## CH₃C(N)N* → CH₃CN* + N* on Al/Co-terminated CoAl(110)
harmonic transition-state theory on RPBE//rev-vdW-DF2 results
log10 of the forward rate constant in s⁻¹ (200 °C): 1.0
log10 of the forward rate constant in s⁻¹ (300 °C): 3.3
log10 of the forward rate constant in s⁻¹ (400 °C): 4.9
log10 of the backward rate constant in s⁻¹ (300 °C, per site at unit coverages): -0.4

## EtCp + O → cyclo[C(CHCH₃)CHCHCHCH] + OH (all species adsorbed on Ni(111))
harmonic transition-state theory on RPBE//rev-vdW-DF2 results
remark: the barrier may be too low, as DFT didn't follow the whole path
log10 of the forward rate constant in s⁻¹ (200 °C, per site at unit coverages): 2.9
log10 of the forward rate constant in s⁻¹ (300 °C, per site at unit coverages): 4.6
log10 of the forward rate constant in s⁻¹ (400 °C, per site at unit coverages): 5.8
log10 of the backward rate constant in s⁻¹ (300 °C, per site at unit coverages): 6.3

## dissociation of adsorbed B2 into 2 adsorbed B atoms on Al/Sc-terminated Al₃Sc(111)
harmonic transition-state theory on r2SCAN+rVV10//rev-vdW-DF2 results
remark: the same calculation in rev-vdW-DF2 missed its lab check on barriers; the surface itself rearranges; an adsorbed atom has sunk below the surface; the saddle has no imaginary mode on a rigid slab
log10 of the forward rate constant in s⁻¹ (200 °C): -17.7
log10 of the forward rate constant in s⁻¹ (300 °C): -12.3
log10 of the forward rate constant in s⁻¹ (400 °C): -8.5
log10 of the backward rate constant in s⁻¹ (300 °C, per site at unit coverages): -5.1

## CH(a) → C(a) + H(a) step on an Al₃Ta(110) slab with Al termination
harmonic transition-state theory on r2SCAN+rVV10//rev-vdW-DF2 results
remark: the same calculation in rev-vdW-DF2 missed its lab check on barriers
log10 of the forward rate constant in s⁻¹ (200 °C): -5.7
log10 of the forward rate constant in s⁻¹ (300 °C): -2.3
log10 of the forward rate constant in s⁻¹ (400 °C): 0.0
log10 of the backward rate constant in s⁻¹ (300 °C, per site at unit coverages): 8.0

## reaction [CH3][N]1[SiH]2[N]([CH3])[C]12[CH3]* → cyclo[C(CH3)N(CH3)SiHN(CH3)]* on Ir(111)
harmonic transition-state theory on RPBE//rev-vdW-DF2 results
remark: a pose with a barely broken bond is lower; it probably has a faster way to split; further bonds break past the saddle
log10 of the forward rate constant in s⁻¹ (200 °C): 8.9
log10 of the forward rate constant in s⁻¹ (300 °C): 9.6
log10 of the forward rate constant in s⁻¹ (400 °C): 10.1

## reaction Ru(EtCp)2* + O* → Ru(cyclo[C(CH2CH3)CCHCHCH])(EtCp)* + OH* on Ru(10-15)
harmonic transition-state theory on rev-vdW-DF2 results
remark: this method missed its lab check on barriers
log10 of the forward rate constant in s⁻¹ (200 °C, per site at unit coverages): -1.0
log10 of the forward rate constant in s⁻¹ (300 °C, per site at unit coverages): 1.2
log10 of the forward rate constant in s⁻¹ (400 °C, per site at unit coverages): 2.8
log10 of the backward rate constant in s⁻¹ (300 °C, per site at unit coverages): -15.0

## H abstraction from adsorbed cyclo[CH₂CH₂CH₂CH₂CH₂] giving adsorbed cyclo[CH₂CH₂CH₂CH₂CH] and adsorbed H on Si-terminated C54-TiSi₂(111)
harmonic transition-state theory on r2SCAN+rVV10//rev-vdW-DF2 results
remark: the same calculation in rev-vdW-DF2 missed its lab check on barriers
log10 of the forward rate constant in s⁻¹ (200 °C): -2.9
log10 of the forward rate constant in s⁻¹ (300 °C): -0.4
log10 of the forward rate constant in s⁻¹ (400 °C): 1.4
log10 of the backward rate constant in s⁻¹ (300 °C, per site at unit coverages): 0.2
log10 of the reaction probability per collision from the gas (300 °C): -12.8

## reaction CpH* → (Cp)* + H* on Ru/Si-terminated CsCl-type RuSi(110)
harmonic transition-state theory on rev-vdW-DF2 results
remark: this method missed its lab check on barriers
log10 of the forward rate constant in s⁻¹ (200 °C): 4.0
log10 of the forward rate constant in s⁻¹ (300 °C): 5.7
log10 of the forward rate constant in s⁻¹ (400 °C): 7.0
log10 of the backward rate constant in s⁻¹ (300 °C, per site at unit coverages): 6.8
log10 of the reaction probability per collision from the gas (300 °C): -0.7

## reaction Al(CH3CH(CH2)CH3)2(Cp)* → Al(CH3CH(CH2)CH3)(Cp)* + CH3CH(CH2)CH3* on Al-terminated Al3Ti(110)
harmonic transition-state theory on r2SCAN+rVV10//rev-vdW-DF2 results
remark: the same calculation in rev-vdW-DF2 missed its lab check on barriers; the path may rise further; only an estimate, as no saddle converged
log10 of the forward rate constant in s⁻¹ (200 °C): 4.8
log10 of the forward rate constant in s⁻¹ (300 °C): 6.2
log10 of the forward rate constant in s⁻¹ (400 °C): 7.1
log10 of the backward rate constant in s⁻¹ (300 °C, per site at unit coverages): -0.5
log10 of the reaction probability per collision from the gas (300 °C): -5.4

## reaction Pt(MeCp)(CH2)(CH3)2* → Pt(MeCp)(CH3)2* + CH2* on Pt(111)
harmonic transition-state theory on r2SCAN+rVV10//rev-vdW-DF2 results
remark: the same calculation in rev-vdW-DF2 missed its lab check on barriers
log10 of the forward rate constant in s⁻¹ (200 °C): 10.8
log10 of the forward rate constant in s⁻¹ (300 °C): 11.2
log10 of the forward rate constant in s⁻¹ (400 °C): 11.4
log10 of the backward rate constant in s⁻¹ (300 °C, per site at unit coverages): 5.5

## reaction Ti(N(CH3)2)2(NH3)Cl* → Ti(N(CH3)2)2(NH2)Cl* + H* on N/Ti-terminated TiN(100)
harmonic transition-state theory on r2SCAN+rVV10//rev-vdW-DF2 results
remark: the same calculation in rev-vdW-DF2 missed its lab check on barriers
log10 of the forward rate constant in s⁻¹ (200 °C): 4.9
log10 of the forward rate constant in s⁻¹ (300 °C): 6.0
log10 of the forward rate constant in s⁻¹ (400 °C): 6.8
log10 of the backward rate constant in s⁻¹ (300 °C, per site at unit coverages): -0.5

## B–C bond cleavage (BC* → B* + C*) on the (111) face of Rh
harmonic transition-state theory on r2SCAN+rVV10//rev-vdW-DF2 results
remark: the same calculation in rev-vdW-DF2 missed its lab check on barriers; the slab's lower magnetic state isn't used
log10 of the forward rate constant in s⁻¹ (200 °C): 4.4
log10 of the forward rate constant in s⁻¹ (300 °C): 5.9
log10 of the forward rate constant in s⁻¹ (400 °C): 7.0
log10 of the backward rate constant in s⁻¹ (300 °C, per site at unit coverages): 2.3

## AlH(CH₃)(ads) → Al(CH₃)(ads) + H(ads) on Al-terminated γ-TiAl(110)
harmonic transition-state theory on optB88-vdW//rev-vdW-DF2 results
remark: the same calculation in rev-vdW-DF2 missed its lab check on barriers; no saddle, as the path falls straight to the products
log10 of the forward rate constant in s⁻¹ (200 °C): 12.3
log10 of the forward rate constant in s⁻¹ (300 °C): 12.4
log10 of the forward rate constant in s⁻¹ (400 °C): 12.5
log10 of the backward rate constant in s⁻¹ (300 °C, per site at unit coverages): 7.6

## the reaction H2O* + I* → HI* + OH* on Si-terminated NiSi2(111)
harmonic transition-state theory on optB88-vdW//rev-vdW-DF2 results
remark: the same calculation in rev-vdW-DF2 missed its lab check on barriers; a lower minimum lies just before the saddle; no saddle was found on the path
log10 of the forward rate constant in s⁻¹ (200 °C, per site at unit coverages): 12.5
log10 of the forward rate constant in s⁻¹ (300 °C, per site at unit coverages): 12.6
log10 of the forward rate constant in s⁻¹ (400 °C, per site at unit coverages): 12.7

## the reaction TaH3Cp2* → TaH2Cp2* + H* on Si-terminated TaSi2(10-12)
harmonic transition-state theory on r2SCAN+rVV10//rev-vdW-DF2 results
remark: the same calculation in rev-vdW-DF2 missed its lab check on barriers; it probably has a faster way to split
log10 of the forward rate constant in s⁻¹ (200 °C): 10.0
log10 of the forward rate constant in s⁻¹ (300 °C): 10.4
log10 of the forward rate constant in s⁻¹ (400 °C): 10.7
log10 of the backward rate constant in s⁻¹ (300 °C, per site at unit coverages): 1.4
log10 of the reaction probability per collision from the gas (300 °C): 0.0

## reaction Ir(acac)(CO)* → Ir(CO)* + acac* on Al/Ir-terminated IrAl(110), acac: acetylacetonate
harmonic transition-state theory on rev-vdW-DF2 results
remark: this method missed its lab check on barriers; the barrier may be far too high, as the path may not begin at the reactant's lowest pose
log10 of the forward rate constant in s⁻¹ (200 °C): 5.6
log10 of the forward rate constant in s⁻¹ (300 °C): 7.2
log10 of the forward rate constant in s⁻¹ (400 °C): 8.3
log10 of the backward rate constant in s⁻¹ (300 °C, per site at unit coverages): 7.3

## reaction Ni(dmap)2* → Ni(CH3N(CH3)CHCH(CH3)O)(dmap)* + H* on Ni/Si-terminated NiSi(111), dmap: 1-dimethylamino-2-propoxide
harmonic transition-state theory on rev-vdW-DF2 results
remark: this method missed its lab check on barriers; the surface itself rearranges; DFT didn't follow the whole path
log10 of the forward rate constant in s⁻¹ (200 °C): -6.0
log10 of the forward rate constant in s⁻¹ (300 °C): -2.7
log10 of the forward rate constant in s⁻¹ (400 °C): -0.4
log10 of the backward rate constant in s⁻¹ (300 °C, per site at unit coverages): -20.0
log10 of the reaction probability per collision from the gas (300 °C): -0.1

## reaction Al(Me-amd)(CH3)2* → Al(Me-amd)(CH3)* + CH3* on Cu(111), Me-amd: N,N'-dimethylacetamidinate
harmonic transition-state theory on r2SCAN+rVV10//rev-vdW-DF2 results
remark: the same calculation in rev-vdW-DF2 missed its lab check on barriers
log10 of the forward rate constant in s⁻¹ (200 °C): 9.3
log10 of the forward rate constant in s⁻¹ (300 °C): 10.1
log10 of the forward rate constant in s⁻¹ (400 °C): 10.6
log10 of the backward rate constant in s⁻¹ (300 °C, per site at unit coverages): 6.9
log10 of the reaction probability per collision from the gas (300 °C): 0.0

## NH₂* + O* → NH* + OH* on the N-terminated ε-TaN(101̄1) surface
harmonic transition-state theory on optB88-vdW//rev-vdW-DF2 results
remark: the same calculation in rev-vdW-DF2 missed its lab check on barriers; the barrier may be too low, as DFT didn't follow the whole path; a much lower path may exist
log10 of the forward rate constant in s⁻¹ (200 °C, per site at unit coverages): -1.6
log10 of the forward rate constant in s⁻¹ (300 °C, per site at unit coverages): 0.9
log10 of the forward rate constant in s⁻¹ (400 °C, per site at unit coverages): 2.7
log10 of the backward rate constant in s⁻¹ (300 °C, per site at unit coverages): 4.6

## protonation of adsorbed acac by CH₃CH₂OH* to form Hacac* and CH₃CH₂O* on Mo(110), Hacac: acetylacetone (enol), acac: acetylacetonate
harmonic transition-state theory on r2SCAN+rVV10//rev-vdW-DF2 results
remark: the same calculation in rev-vdW-DF2 missed its lab check on barriers; a lower minimum lies just before the saddle
log10 of the forward rate constant in s⁻¹ (200 °C, per site at unit coverages): 10.9
log10 of the forward rate constant in s⁻¹ (300 °C, per site at unit coverages): 11.1
log10 of the forward rate constant in s⁻¹ (400 °C, per site at unit coverages): 11.2

## reaction SiCH3* → CH3* + Si* on Si-terminated ZrSi2(021) (axes c < a < b)
harmonic transition-state theory on RPBE//rev-vdW-DF2 results
log10 of the forward rate constant in s⁻¹ (200 °C): -7.2
log10 of the forward rate constant in s⁻¹ (300 °C): -3.8
log10 of the forward rate constant in s⁻¹ (400 °C): -1.4
log10 of the backward rate constant in s⁻¹ (300 °C, per site at unit coverages): -3.2

## the reaction Mo((CH3)3CN)(NH2)* → Mo((CH3)3CN)* + NH2* on Mo/N-terminated β-Mo2N(001)
harmonic transition-state theory on RPBE//rev-vdW-DF2 results
remark: the program warned about an electronic state
log10 of the forward rate constant in s⁻¹ (200 °C): -0.4
log10 of the forward rate constant in s⁻¹ (300 °C): 2.0
log10 of the forward rate constant in s⁻¹ (400 °C): 3.7
log10 of the backward rate constant in s⁻¹ (300 °C, per site at unit coverages): 11.9

## CHOH* → CH* + OH* on Al-terminated θ-CuAl₂(001)
harmonic transition-state theory on optB88-vdW//rev-vdW-DF2 results
remark: the same calculation in rev-vdW-DF2 missed its lab check on barriers
log10 of the forward rate constant in s⁻¹ (200 °C): 11.0
log10 of the forward rate constant in s⁻¹ (300 °C): 11.5
log10 of the forward rate constant in s⁻¹ (400 °C): 11.8
log10 of the backward rate constant in s⁻¹ (300 °C, per site at unit coverages): -4.5

## cyclo[CH(SiH₃)CHCHCHCH]* → cyclo[CH(SiH₂)CHCHCHCH]* + H* on Si-terminated PtSi(011) (b < a < c)
harmonic transition-state theory on rev-vdW-DF2 results
remark: this method missed its lab check on barriers; DFT didn't follow the whole path
log10 of the forward rate constant in s⁻¹ (200 °C): 7.4
log10 of the forward rate constant in s⁻¹ (300 °C): 8.1
log10 of the forward rate constant in s⁻¹ (400 °C): 8.7
log10 of the backward rate constant in s⁻¹ (300 °C, per site at unit coverages): 1.0
log10 of the reaction probability per collision from the gas (300 °C): 0.0

## the reaction SiHCl2* → SiCl2* + H* on Si-terminated tetragonal WSi2(112)
harmonic transition-state theory on r2SCAN+rVV10//rev-vdW-DF2 results
remark: the same calculation in rev-vdW-DF2 missed its lab check on barriers
log10 of the forward rate constant in s⁻¹ (200 °C): 5.7
log10 of the forward rate constant in s⁻¹ (300 °C): 6.8
log10 of the forward rate constant in s⁻¹ (400 °C): 7.6
log10 of the backward rate constant in s⁻¹ (300 °C, per site at unit coverages): 3.4

## Cl atom transfer from adsorbed SiClI to the Si-terminated Mo₃Si(110) surface, leaving SiI*
harmonic transition-state theory on optB88-vdW//rev-vdW-DF2 results
remark: the same calculation in rev-vdW-DF2 missed its lab check on barriers
log10 of the forward rate constant in s⁻¹ (200 °C): 7.2
log10 of the forward rate constant in s⁻¹ (300 °C): 8.1
log10 of the forward rate constant in s⁻¹ (400 °C): 8.8
log10 of the backward rate constant in s⁻¹ (300 °C, per site at unit coverages): 9.8

## the reaction cyclo[CH(SiH)CHCHCHCH]* → cyclo[CH(Si)CHCHCHCH]* + H* on Si-terminated NbSi2(10-12)
harmonic transition-state theory on rev-vdW-DF2 results
remark: this method missed its lab check on barriers
log10 of the forward rate constant in s⁻¹ (200 °C): 13.0
log10 of the forward rate constant in s⁻¹ (300 °C): 13.1
log10 of the forward rate constant in s⁻¹ (400 °C): 13.1
log10 of the backward rate constant in s⁻¹ (300 °C, per site at unit coverages): 9.8

## the reaction CO* → C* + O* on Si-terminated CoSi2(111) precovered with 3.6 CO per nm², 1.12 nm² cell
harmonic transition-state theory on RPBE//rev-vdW-DF2 results
log10 of the forward rate constant in s⁻¹ (200 °C): -13.2
log10 of the forward rate constant in s⁻¹ (300 °C): -8.8
log10 of the forward rate constant in s⁻¹ (400 °C): -5.7
log10 of the backward rate constant in s⁻¹ (300 °C, per site at unit coverages): 8.8
log10 of the reaction probability per collision from the gas (300 °C, if the layer doesn't block it): -20.6

## reaction Mo(CH3NCH2)(N(CH3)2)3* → Mo(N(CH3)2)3* + CH3NCH2* on Si-terminated hexagonal MoSi2(10-11)
harmonic transition-state theory on optB88-vdW//rev-vdW-DF2 results
remark: the same calculation in rev-vdW-DF2 missed its lab check on barriers; no saddle, as the path falls straight to the products
log10 of the forward rate constant in s⁻¹ (200 °C): 13.0
log10 of the forward rate constant in s⁻¹ (300 °C): 13.1
log10 of the forward rate constant in s⁻¹ (400 °C): 13.1
log10 of the backward rate constant in s⁻¹ (300 °C, per site at unit coverages): 1.6

## loss of one H atom from adsorbed CH₃C(CH)CH₂ to the W(110) surface, leaving CH₃C(CH)CH* and H*
harmonic transition-state theory on rev-vdW-DF2 results
remark: this method missed its lab check on barriers
log10 of the forward rate constant in s⁻¹ (200 °C): 11.3
log10 of the forward rate constant in s⁻¹ (300 °C): 11.7
log10 of the forward rate constant in s⁻¹ (400 °C): 12.0
log10 of the backward rate constant in s⁻¹ (300 °C, per site at unit coverages): 5.8

## reaction Ru(tmm)(CO)2* → Ru(CO)2* + tmm* on Al-terminated RuAl(100), tmm: trimethylenemethane
harmonic transition-state theory on rev-vdW-DF2 results
remark: this method missed its lab check on barriers; a bond is so stretched that an adsorbate may be little more than its pieces
log10 of the forward rate constant in s⁻¹ (200 °C): 9.8
log10 of the forward rate constant in s⁻¹ (300 °C): 10.4
log10 of the forward rate constant in s⁻¹ (400 °C): 10.9